Calculated properties

We ran r²SCAN+rVV10 on Cl-adsorbed Ir(100) (θ = 10.2 Cl/nm², initially adsorbate-free surface) (surface unit cell of 1.18 nm²) (remark: from a provisional projection) and found that its mean Cl-Ir ICOHP for added chlorine bonded to 2 Ir is -2.56 eV and its ⟨ICOBI⟩(Cl–Ir), added Cl, CN_Ir = 2 is 0.36.